First-principles data

crystal; symmetry; case; theory; density of states N(E) averaged over approximately E_F ± 0.4 eV [states/eV per atom]
HfTi₂MoC₂N₂; C2, No. 5; Imm2-ordered; r2SCAN; 0.345